First-principles data

Y2TaNbO8 in C2, -2.25% biaxial strain in the (100) plane by HSE06@PBE → calculated band gap 5.7 eV
defect chalcopyrite mercury thiogallate by HSE06@PBE → calculated smallest direct gap 2.681 eV [measured: smallest direct gap 2.84 eV]
BaScVO4 in Cmcm by PBE+U → formation energy -2.9 eV per atom
zincblende mercuric selenide in F-43m, no. 216, (111) plane strained biaxially by +2.4% by PBEsol → energy relative to the unstrained cell 8.087 meV/atom, mean in-plane stress, positive in tension 1.973 GPa
NbNi9Ga2 in P4/mmm by WC (remark: doubtful) → density of states within about 0.4 eV of the Fermi level 0.537 states/eV per atom
MgCdZn2O4 in P3m1, -1.5% biaxial strain in the (0001) plane by MACE-MPA-0 (machine-learned potential) → energy relative to the unstrained cell 3.017 meV/atom, mean in-plane stress, positive in tension -2.464 GPa
Bi2SbTe3 in P3m1, no. 156, (0001) plane strained biaxially by -1% by PET-OMAD-S+D3(BJ) (machine-learned potential) → energy relative to the unstrained cell 0.748 meV/atom, mean in-plane stress, positive in tension -0.399 GPa
BaCaZr2O6 in Pm, no. 6, keeping the BaCaTi2O6 lattice by PBEsol → calculated band gap 3.3 eV